Simulation summary

gas-phase dissociation Sn(SiH3)2⁺ (rearranged) → Sn(SiH3)⁺ + SiH3 by ωB97M-V//ωB97X-D3(BJ) (remark: not checked against measurements) => dissociation energy at 0 K 1.95 eV
W native oxide, modeled as a-WO3 with 4.1 OH/nm², reaction Ru(EtCp)(NC4H4) → RuC11H13N(H)* (in which the surface's O-H bond parts, with what it took from the surface in brackets; Ru(EtCp)(NC4H4) = (ethylcyclopentadienyl)(pyrrolyl)ruthenium), in-plane cell area 1.46 nm², pressure of the gas 10 Pa by transition-state theory on HSE06-D3(BJ)//r2SCAN+rVV10 (remark: r2SCAN+rVV10 missed its lab check on sticking probabilities; no saddle was found; one patch of a glass that a learned potential made; the product can fall back, so it assumes a further step that takes 1 s) => log10 of the net rate per site in s⁻¹, ignoring competing reactions (150 °C) 4.2, log10 of the net rate per site in s⁻¹, ignoring competing reactions (250 °C) 1.5, log10 of the net rate per site in s⁻¹, ignoring competing reactions (350 °C) -1.1, log10 of the net rate per site in s⁻¹, ignoring competing reactions (450 °C) -3.0
amorphous TiO2 with 4.1×10¹⁴ OH/cm², reaction O-H* + MoO2Cl2 → O-MoO2Cl* + HCl at a full inhibitor layer of aniline (bound by aniline + OH* → C6H6N* + H2O; 2.7 per nm²), 1.46 nm² supercell by rev-vdW-DF2//r2SCAN+rVV10 (remark: not checked against measurements; one patch of a glass that a learned potential made) => transition-state energy (relative to the separated reactants) -0.75 eV, activation barrier (from the adsorbed state) 0.44 eV, shift of the transition-state energy by the inhibitor (inhibited less uninhibited surface, each at its best site) -0.13 eV, reaction energy (from the separated reactants to the adsorbed products) -0.85 eV, reaction energy (from the separated reactants to the separated products) -0.37 eV
pristine Ru(0001), p-toluidine adsorbed, 1.01 nm² supercell by transition-state theory on optB88-vdW//r2SCAN+rVV10 (remark: not checked against measurements) => Arrhenius activation energy of molecular desorption (250 °C) 2.86 eV, log10 of the rate constant of molecular desorption in s⁻¹ (150 °C) -14.1, log10 of the rate constant of molecular desorption in s⁻¹ (250 °C) -7.6, log10 of the rate constant of molecular desorption in s⁻¹ (350 °C) -3.2, log10 of the rate constant of molecular desorption in s⁻¹ (450 °C) 0.0
CHCHCHCHCCH adsorbed on θ-CuAl2(001) with Al termination by RPBE//rev-vdW-DF2 (remark: the same calculation in rev-vdW-DF2 missed its lab check) => formation energy (against CH4(g) and H2(g)) 7.83 eV
H3PO4 + SiF3(OGe(OH)3) → SiF3(OP(O)(OH)2) + Ge(OH)4 (aqueous phase), undissociated solutes at 1 mol L⁻¹ in pure water, no explicit solvent molecules by r2SCAN-D4/SMD//B3LYP-D4 (remark: checked against only a few measurements) => Gibbs energy of reaction at 25 °C 19.9 kJ/mol
4H-SiC (P63mc), interstitial C next to interstitial O, 4H polytype, charge +2, Cs symmetry, atom: the defect's O, with 1 C and 2 Si as neighbours by DFT-r2SCAN (remark: further local modes may be missing) => on-site force constant (stiffest axis, with all other atoms held) 54.4 eV/Å², on-site force constant (middle axis, with all other atoms held) 26.5 eV/Å², on-site force constant (softest axis, with all other atoms held) 5.56 eV/Å²
Si, Mg_Si, charge +1, spin 3/2, about Td symmetry, nucleus: Mg with 4 Si at 2.59 to 2.62 Å, part of the defect and with the most spin by DD-PBE0 on HSE06 geometries => quadrupole coupling eQVzz/h of ²⁵Mg 0.00 MHz, net spin on the atom (in its Voronoi cell) 0.297 electrons
isolated neutral K–Au atom pair, lowest-lying state found, taken as positive with the positive pole at Au by scalar-relativistic r2SCAN => dipole moment (0.3 Å apart) 3.43 D, dipole moment (0.35 Å apart) 3.31 D, dipole moment (0.4 Å apart) 2.88 D, dipole moment (0.45 Å apart) 0.87 D, dipole moment (0.5 Å apart) -1.15 D, dipole moment (0.6 Å apart) -1.95 D
ordinary-density a-SiO2 constructed with a bond-switching algorithm, one CO2 molecule by rev-vdW-DF2 on r2SCAN+rVV10 geometries (remark: not checked against measurements; the glass is a bond-switching model) => barrier to permeation (highest point of the easiest path through the glass, relative to the free gas, median over 5 cells) 0.77 eV, barrier to diffusion (highest point of the easiest path through the glass, relative to the lowest site, median over 5 cells) 1.17 eV
bare WC(0001), ending in W, (dimethylamino)trimethylsilane adsorbed, 0.88 nm² cell by transition-state theory on rev-vdW-DF2//r2SCAN+rVV10 (remark: not checked against measurements; a lower, reacted state exists) => Arrhenius activation energy of molecular desorption (250 °C) 1.09 eV, log10 of the rate constant of molecular desorption in s⁻¹ (150 °C) 6.2, log10 of the rate constant of molecular desorption in s⁻¹ (250 °C) 8.7, log10 of the rate constant of molecular desorption in s⁻¹ (350 °C) 10.4, log10 of the rate constant of molecular desorption in s⁻¹ (450 °C) 11.6
Al0.25Ga0.75N with Si3N4 films on its polar faces, model's only N atom bonded to four Al in the Al0.25Ga0.75N in a stack by PBEsol on HSE06 geometries (remark: atoms' shifts narrowly missed their lab check; one small model of the interface) => initial-state N 1s binding-energy shift (relative to the mean line inside the Al0.25Ga0.75N) -0.62 eV